Computed values

CO2* → CO* + O* on Ir(211) at a CO precoverage of 7.3 nm⁻², 1.09 nm² cell; RPBE//rev-vdW-DF2 (remark: the layer rearranges into a higher form than its reference, and a lower one may exist; the layer has a lower arrangement that the search missed; the barrier may be too high, as the path starts above the reactants' lowest state; counts from the reactant's rearranged layer); activation barrier for the back reaction starting from separately adsorbed products 1.64 eV
SiH2Cl2* → SiHCl2* + H* on the Si-terminated tetragonal WSi2(112) surface with 4.8 CH3/nm² preadsorbed, 1.24 nm² cell; rev-vdW-DF2 (remark: this method missed its lab check on clean surfaces' barriers; the surface itself rearranges; the layer rearranges into a higher form than its reference, and a lower one may exist; the saddle is mainly another motion than the bond's breaking); activation barrier for the back reaction starting from separately adsorbed products 1.28 eV
reaction Ru(PhEt)* → Ru(cyclo[C(CH2CH2)CHCHCHCHCH])* + H* on Ru(10-15) precovered with 13.3 O per nm², 1.35 nm² cell, PhEt: ethylbenzene; rev-vdW-DF2 (remark: this method missed its lab check on clean surfaces' barriers; the layer rearranges into a higher form than its reference, and a lower one may exist; the surface itself rearranges; the search may have missed a lower arrangement of the layer); activation barrier for the back reaction starting from separately adsorbed products 0.89 eV
Langmuir–Hinshelwood step SiH4* + Cl* → SiH3* + HCl* on the (321) surface of Mo precovered with 7.2 Cl per nm², 1.11 nm² cell; optB88-vdW//rev-vdW-DF2 (remark: the same calculation in rev-vdW-DF2 missed its lab check on clean surfaces' barriers; the barrier may be far too high, as the path may not begin at the reactant's lowest pose; the layer rearranges into a higher form than its reference, and a lower one may exist; the path's real top is probably higher; a lower path, on which other bonds change too, may exist; only an estimate, as no saddle converged); activation barrier for the back reaction starting from separately adsorbed products 2.65 eV
the reaction SiH2I2* → SiHI2* + H* on Ni-terminated δ-Ni2Si(100) (axes b < a < c) precovered with 2.9 CH2CHCH2 per nm², 1.05 nm² cell; optB88-vdW//rev-vdW-DF2 (remark: the same calculation in rev-vdW-DF2 missed its lab check on clean surfaces' barriers; the layer rearranges into a higher form than its reference, and a lower one may exist); activation barrier for the back reaction starting from separately adsorbed products 0.37 eV; energy of the activated complex relative to the reactant in the gas phase -1.32 eV; ΔE_a,app (covered − clean), with gas-phase reference states 0.96 eV
cleavage of adsorbed Si3H8 to adsorbed SiH3SiHSiH3 plus adsorbed H on Ru/Si-terminated CsCl-type RuSi(110) precovered to 6.2 CO per nm², 0.97 nm² cell; r2SCAN+rVV10//rev-vdW-DF2 (remark: the same calculation in rev-vdW-DF2 missed its lab check on clean surfaces' barriers; an adsorbed state may be short-lived; the barrier may be too high, as the path starts above the reactants' lowest state); activation barrier for the back reaction starting from separately adsorbed products 1.10 eV
surface reaction SiH2I2* → SiHI2* + H* on silicon-terminated TaSi2(10-12) precovered with 7.9 CH3O/nm², 1.53 nm² cell; RPBE//rev-vdW-DF2 (remark: the surface itself rearranges; the layer rearranges into a lower form than its reference; the layer has a lower arrangement that the search missed; counts from the reactant's rearranged layer; the top may be too high, as its layer is in a higher form than the reactant's; the search may have missed a lower arrangement of the layer; may include a further rebuilding of the surface); activation barrier for the back reaction starting from separately adsorbed products 1.38 eV
surface reaction Si3H8* → SiH3SiH2SiH2* + H* on silicon-terminated NbSi2(10-12) precovered with 7.8 CH3O/nm², 1.53 nm² cell; r2SCAN+rVV10//rev-vdW-DF2 (remark: the same calculation in rev-vdW-DF2 missed its lab check on clean surfaces' barriers; the surface itself rearranges; the layer rearranges into a higher form than its reference, and a lower one may exist; the barrier may be too high, as the path starts above the reactants' lowest state); activation barrier for the back reaction starting from separately adsorbed products 1.75 eV
surface step CoCl2* + Si* → CoCl* + SiCl* on the Si-terminated CoSi2(111) surface carrying 16.1 preadsorbed Si per nm², 1.12 nm² cell; optB88-vdW//rev-vdW-DF2 (remark: the same calculation in rev-vdW-DF2 missed its lab check on clean surfaces' barriers; the barrier may be too low, as DFT didn't follow the whole path; DFT didn't follow the whole path); activation barrier for the back reaction starting from separately adsorbed products 0.30 eV
Si3H8* → SiH3SiHSiH3* + H* on CoSi(100) (Co/Si-terminated) with 3.2 nm⁻² of preadsorbed N,N'-dimethylacetamidinate, 1.56 nm² cell, Me-amd: N,N'-dimethylacetamidinate; rev-vdW-DF2 (remark: this method missed its lab check on clean surfaces' barriers; the layer rearranges into a lower form than its reference; the layer has a lower arrangement that the search missed; the barrier may be far too high, as the path may not begin at the reactant's lowest pose); activation barrier for the back reaction starting from separately adsorbed products 0.62 eV
NiCl2(ad) → NiCl(ad) + Cl(ad) on Ni/Si-terminated NiSi(111) precovered with CH3 at 5.2 × 10¹⁴ cm⁻², 1.16 nm² cell; RPBE//rev-vdW-DF2 (remark: the barrier may be too high, as the path starts above the reactants' lowest state; the layer rearranges into a higher form than its reference, and a lower one may exist); activation barrier for the back reaction starting from separately adsorbed products 0.71 eV; energy of the activated complex relative to the reactant in the gas phase -1.13 eV; ΔE_a,app (covered − clean), with gas-phase reference states 1.64 eV